First-principles data

[DD-RSH-CAM] Ba₂AuO₂Br (R3̄m), S_Br, 1 in 4: total spin magnetic moment of the cell = 1 μ_B, maximum spin magnetic moment on a single atom = 0.313 μ_B
[DFT-LDA] ScTiO (110) (P4/nmm), 8.9 Å film: electronic DOS in a window of about ±0.2 eV centered on the Fermi energy = 0.893 states/eV per atom
[HSE06 hybrid DFT] LiNbO3-type ZnSnO3 (R3c), Na substituting for Sn, 1 in 8 (remark: doubtful: it includes the strain energy of another functional's geometry): substitution energy E_sub = 7.94 eV
[HSE06 hybrid DFT] LuCuO₂ (112̄0) (R3̄m), 5.1 Å film: calculated band gap E_g = 2.84 eV
[DFT (PBEsol)] Sc5SbTe4 (I4/m), neutral Te vacancy, 30-atom cell, from the pure elements: ΔE_f = 2.98 eV
[rev-vdW-DF2] CrSnO₂ (P6₃/mmc), Pb_Sn, 1 in 8: electronic DOS in a window of about ±0.4 eV centered on the Fermi energy = 0.199 states/eV per atom, electron spin polarization in an energy window around E_F = 41.66 %, total spin magnetic moment of the cell = 23.7 μ_B, maximum spin magnetic moment on a single atom = 2.864 μ_B
[N12-SX] RuAs₃ (P1̄): calculated lowest direct band-gap energy E_dir = 1.657 eV
[DFT (PBEsol)] CaInAlF₆ (P312), Cu_Ca, 1 in 6: substitution energy E_sub = 7.36 eV
[HSE06 hybrid DFT] Heusler Co₂FeSi, Ga_Fe, 1 in 8 (remark: doubtful: it includes the strain energy of another functional's geometry): substitution energy E_sub = 1.04 eV
[DFT (PBEsol)] Ge₃Si₂C₃ (Fmm2), neutral C_Ge (next to 2 Ge and 2 Si), 40-atom cell, from the pure elements: ΔE_f = -0.98 eV
[HSE06 hybrid DFT] BaAlSiF (P4/nmm), neutral V_F, 32-atom cell, from the pure elements (remark: doubtful: it includes the strain energy of another functional's geometry): ΔE_f = 5.44 eV
[DFT (PBEsol)] HfTi3C2 (P63/mmc), neutral N interstitial, 48-atom cell, from the pure elements: ΔE_f = -3.89 eV
[DFT (PBEsol)] Mg₂Pd₄Sn₃ (C2/m): bulk modulus K = 108 GPa
[DFT (PBEsol)] HfTiNbN₃ (112̄0) (P3m1), 4.6 Å film: electronic DOS in a window of about ±0.2 eV centered on the Fermi energy = 0.598 states/eV per atom
[r2SCAN meta-GGA] NaSr₃PbB₃N₆ (R3̄m): electron effective mass m* = 0.62 m_0
[r2SCAN meta-GGA] Mg₄Ag₂Cu (R3̄m), Sn_Mg (11-fold site), 1 in 16: substitution energy E_sub = -0.14 eV
[HSE06 hybrid DFT] ordered Ba₀.₇₅Ca₀.₂₅ (110) (P4/mmm), 16.9 Å film: electronic DOS in a window of about ±0.2 eV centered on the Fermi energy = 1.263 states/eV per atom
[DFT (PBEsol)] In₅Al (Cmmm), neutral Hᵢ, 36-atom cell: electronic DOS in a window of about ±0.4 eV centered on the Fermi energy = 0.452 states/eV per atom
[r2SCAN meta-GGA] B2 ruthenium aluminide (Pm3̄m), Gd_Ru, 6.25% Gd: electronic DOS in a window of about ±0.4 eV centered on the Fermi energy = 0.687 states/eV per atom, electron spin polarization in an energy window around E_F = -0.15 %, total spin magnetic moment of the cell = 6.984 μ_B, maximum spin magnetic moment on a single atom = 6.836 μ_B
[HSE06 hybrid DFT] Nb3Te4 (P63/m), Au substituting for Nb, 8.33% Au: electronic DOS in a window of about ±0.4 eV centered on the Fermi energy = 0.240 states/eV per atom
[HSE06 hybrid DFT] Tl₂HgSe₂ (Pbam): calculated lowest direct band-gap energy E_dir = 1.609 eV
[HSE06 hybrid DFT] NaBa₂Sr₂Ta₃O₁₂ (Fmmm): average distance between Sr and its 12 nearest neighbours = 2.887 Å
[HSE06 hybrid DFT] CoRh₂SeS₃ (R3̄m): calculated band gap E_g = 0.00 eV
[HSE06 hybrid DFT] Ga₅Al₃AsSb₇ (Pmm2), Sn_Al (site 2 of 3), 1 in 6 (remark: doubtful: it includes the strain energy of another functional's geometry): substitution energy E_sub = 1.40 eV
[DFT (PBEsol)] CaLa₂CoBi (P2/m): electronic DOS in a window of about ±0.4 eV centered on the Fermi energy = 0.610 states/eV per atom
[MACE-MPA-0 (machine-learned potential)] Hf₃Cu₂Zn₉ (C2/m), neutral Zn_Hf (18-fold site), 28-atom cell, from the pure elements: ΔE_f = 0.77 eV
[r²SCAN+SOC] Zr₃NbC₂N₂ (R3̄m), Ta_Nb, 1 in 4: electronic DOS in a window of about ±0.4 eV centered on the Fermi energy = 0.298 states/eV per atom
[HSE06 hybrid DFT] Ba₃AsPO₂Se₆ (P3m1) (remark: doubtful): hole eff. mass (directional harmonic avg.) = 0.670 m_0
[PET-MAD-S 1.6 (machine-learned potential)] BiSb₃S₃Te₃ (Pm) (remark: doubtful: it includes the strain energy of another functional's geometry): formation energy per atom = -0.21 eV per atom
[r2SCAN meta-GGA] IrCuZn₆ (Pmm2), Li_Zn (site 1 of 4), 1 in 24: electronic DOS in a window of about ±0.4 eV centered on the Fermi energy = 0.288 states/eV per atom
[r2SCAN meta-GGA] Nb₅WC₂N₄ (Imm2), neutral V_Nb (site 3 of 3), 24-atom cell: electronic DOS in a window of about ±0.4 eV centered on the Fermi energy = 0.351 states/eV per atom
[DFT (PBEsol)] WMo2CrN4 (P3m1), Sn substituting for Cr (site 1 of 2), 25% Sn: ΔV/V (per-atom volumes) = 5.572 %